ordered Al<sub>0.625</sub>Ga<sub>0.375</sub>P<sub>0.25</sub>Sb<sub>0.75</sub> [Pm] | PBEsol | mixing enthalpy with respect to R3m Ga<sub>4</sub>PSb<sub>3</sub> and R3m Al<sub>4</sub>PSb<sub>3</sub> 9.966 meV atom⁻¹